Simulation summary

Task: estimate the PET-MAD-S 1.6 (machine-learned potential) result for Mg6Si2NF (Fm-3m).
Answer: softest optical mode frequency at q = 0 (negative if unstable) -92.97 cm^-1

Q: What does r2SCAN+rVV10 give for C10H8N2S2 (P21/c)?
A: The electron effective mass is 1.58 m_e.

Q: What does optB88-vdW give for ScPb2TaO6 (P4/mcc) (remark: doubtful: it includes the strain energy of another functional's geometry)?
A: The enthalpy of formation is -2.71 eV/atom.

Task: estimate the r²SCAN result for Hf3Au (P4/mmm).
Answer: enthalpy of formation -0.32 eV/atom